Compound; Space group; Functional; Remark; Calculated band gap [eV]
Tl2InGaCl6; R-3; HSE06; -; 3.00
RhPt₄Cu₄; I4/mmm, #139; r2SCAN; -; 0.00
Cs2NaDyCl6; Fm-3m; HSE06; 4f levels left out; 6.60
(NH₄)₂Co(H₂P₂O₇)₂·2H₂O; P1̄, #2; HSE06; -; 5.13